Calculated properties

ωB97M-V/C-PCM//B3LYP-D4 run on Ge-Ge bond cleavage in Ge(OH)2F-GeH3 (a cluster model of germanium) by HF2⁻ in aqueous solution, associative attack at 1 molar etchant, with 3 more water molecules included explicitly (remark: this method missed its lab check) finished: product-complex free energy at 25 °C, referenced to the free reactants = -12.0 kJ/mol
PBE0-D3(BJ)/SMD//B3LYP-D4 run on Sc-N bond breaking by OH⁻(aq) in ScN modeled as a Sc(OH)2(H2O)-NHSc(OH)2(H2O) cluster, explicit solvation by 3 extra waters, 1 molar etchant, hydrolytic mechanism (remark: this method missed its lab check; includes the metal's uptake of water; the metal may hold too few waters; forms with a further bridge, which can be much lower, were left out) finished: product-complex free energy at 25 °C, referenced to the free reactants = -124.6 kJ/mol
ωB97M-V/SMD//B3LYP-D4 run on acid hydrolysis of the Al–O bond in the Al2O3 cluster model Al(OH)2(H2O)-OAl(OH)2(H2O) by aqueous H3O⁺, explicit solvation by 3 extra waters, 1 molar etchant, hydrolytic mechanism (remark: this method missed its lab check; includes the metal's uptake of water; the metal may hold too few waters; forms with a further bridge, which can be much lower, were left out) finished: product-complex free energy at 25 °C, referenced to the free reactants = -29.7 kJ/mol
ωB97M-V/SMD//B3LYP-D4 run on rupture of the Si–N linkage upon HF2⁻ attack on Si(OH)3–NH2 (a molecular model of silicon nitride) in aqueous media, cluster-continuum, 1 added explicit waters, etchant at 1 M, addition–elimination via an adduct (remark: this method missed its lab check; with so few waters the separated reactants lie too high, so the etchant seems too reactive) finished: product-complex free energy at 25 °C, referenced to the free reactants = -42.3 kJ/mol
LC-ωPBE-D3(BJ)/SMD//B3LYP-D4 run on Si-O bond rupture in the Si(C3H7)(OH)2-OSiH3 model cluster by H3PO4-assisted water attack in aqueous solution, representing a low-k film or a silane monolayer, associative attack at 1 molar etchant, with 3 more water molecules included explicitly (remark: this method missed its lab check) finished: product-complex free energy at 25 °C, referenced to the free reactants = 31.0 kJ/mol
ωB97M-V/C-PCM//B3LYP-D4 run on breaking of the Sn-O bond of Sn(OH)3-OSi(OH)3 by water in aqueous solution (a model cluster for tin silicate), model with 3 extra explicit waters, bond hydrolysis in pure water (remark: this method missed its lab check; includes the metal's uptake of water; the metal may hold too few waters; forms with a further bridge, which can be much lower, were left out) finished: product-complex free energy at 25 °C, referenced to the free reactants = -30.1 kJ/mol
PBE0-D3(BJ)/SMD//B3LYP-D4 run on aqueous cleavage of the Ti-N bond of Ti(OH)3-NHTi(OH)3 (a cluster model of the oxidised surface of a nitride of Ti) by two HF, explicit solvation by 3 extra waters, 1 molar etchant in preassociated form, bond from metal to entering group formed first (remark: this method missed its lab check; includes the metal's uptake of water; the metal may hold too few waters; forms with a further bridge, which can be much lower, were left out) finished: product-complex free energy at 25 °C, referenced to the free reactants = -147.8 kJ/mol
PBE0-D3(BJ)/SMD//B3LYP-D4 run on H3O⁺-assisted Si–N scission of Si(OSiH3)2(NH2)-NHSiH3 (SiON cluster model) by H3PO4 in water, 3 extra explicit H2O, [preassociated etchant] = 1 M, associative mechanism (remark: this method missed its lab check) finished: product-complex free energy at 25 °C, referenced to the free reactants = -59.8 kJ/mol
PBE0-D3(BJ)/SMD//B3LYP-D4 run on breaking of the Zr-O bond in a cluster model of ZrO2, ZrF3-OZr(OH)3, on reaction with H3PO4 in the aqueous phase, 1 M etchant, 3 more waters treated explicitly, bond from the metal to the incoming group forms first (remark: this method missed its lab check; includes the metal's uptake of water; the metal may hold too few waters; forms with a further bridge, which can be much lower, were left out) finished: product-complex free energy at 25 °C, referenced to the free reactants = -85.0 kJ/mol
PBE0-D3(BJ)/SMD//B3LYP-D4 run on the aqueous oxidation of the Si-Si bond of SiH3-SiH3 (a cluster model of silicon) by HO2⁻, no further explicit waters, etchant at 1 mol/L, multistep oxidation (remark: this method missed its lab check; with so few waters the separated reactants lie too high, so the etchant seems too reactive) finished: product-complex free energy at 25 °C, referenced to the free reactants = -503.3 kJ/mol
ωB97M-V/SMD//B3LYP-D4 run on Si–Si bond cleavage in the silicon cluster model SiH2(OH)-SiH3 by OH⁻ in the presence of N(CH3)4⁺ in aqueous solution, 3 extra explicit H2O, [preassociated etchant] = 1 M, associative mechanism (remark: this method missed its lab check) finished: product-complex free energy at 25 °C, referenced to the free reactants = -118.2 kJ/mol
LC-ωPBE-D3(BJ)/SMD//B3LYP-D4 run on reaction of ZrF3-NHZr(OH)3 (a model cluster for the oxidized zirconium nitride surface) with H2O2 in water that breaks the Zr–N bond without O–O cleavage, 1 M etchant, 3 more waters treated explicitly, bond from the metal to the incoming group forms first (remark: this method missed its lab check; includes the metal's uptake of water; the metal may hold too few waters; forms with a further bridge, which can be much lower, were left out) finished: product-complex free energy at 25 °C, referenced to the free reactants = -241.6 kJ/mol